At the DFT-r2SCAN level, V6CP2 (space group C2/m) shows a colour CIELAB (L*) of 80, a colour CIELAB (a*) of 0.00, a colour CIELAB (b*) of 2 and a colour CIELAB (C*) of 2.
At the DFT-r2SCAN level, the nickel copper germanide Ni5CuGe3 (space group #193) shows a colour CIELAB (L*) of 72, a colour CIELAB (a*) of 2, a colour CIELAB (b*) of 6 and a colour CIELAB (C*) of 6.
According to DFT-r2SCAN, the Cu-Ag compound Cu3Ag (space group #129) has a colour CIELAB (L*) of 86, a colour CIELAB (a*) of 3, a colour CIELAB (b*) of 7 and a colour CIELAB (C*) of 8.
At the DFT-r2SCAN level, the Y-Zn-Ga compound Y2ZnGa8 (space group #123) shows a colour CIELAB (L*) of 89, a colour CIELAB (a*) of -1, a colour CIELAB (b*) of 2 and a colour CIELAB (C*) of 2.
At the DFT-r2SCAN level, the lanthanum hafnium nitride LaHf4N6 (space group #63) shows a colour CIELAB (L*) of 49, a colour CIELAB (a*) of -2, a colour CIELAB (b*) of -12 and a colour CIELAB (C*) of 12.
According to DFT-r2SCAN, Sc4NBrCl4 (space group C2/m) has a colour CIELAB (L*) of 69, a colour CIELAB (a*) of -14, a colour CIELAB (b*) of 13 and a colour CIELAB (C*) of 19.
At the DFT-r2SCAN level, the Ta-Nb-Mo-Mn compound TaNbMoMn (space group #216) shows a colour CIELAB (L*) of 80, a colour CIELAB (a*) of -1, a colour CIELAB (b*) of -3 and a colour CIELAB (C*) of 4.
At the DFT-r2SCAN level, TaPd6Cu (space group P4/mmm) shows a colour CIELAB (L*) of 84, a colour CIELAB (a*) of -2, a colour CIELAB (b*) of 2 and a colour CIELAB (C*) of 3.